crystal  symmetry  theory  result
NpEuN3  Imma  r2SCAN  colour CIELAB (L*) 67; colour CIELAB (a*) -2; colour CIELAB (b*) 1; colour CIELAB (C*) 2
Al3MnSc2  R-3m  r2SCAN  states at the Fermi level per eV per atom of its element (Sc 3d) 0.94; states at the Fermi level per eV per atom of its element (Mn 3d) 0.52; states at the Fermi level per eV per atom of its element (Al 3p) 0.20
KAgBeBr4  P21/m  r2SCAN+rVV10  mean Bader charge (K) 0.86 e; mean Bader charge (Ag) 0.55 e; mean Bader charge (Be) 1.69 e; mean Bader charge (Br) -0.77 e
ZrYP2  R-3m  r2SCAN  resistivity times mean free path along worst axis 15.2 ×10⁻¹⁶ Ω m²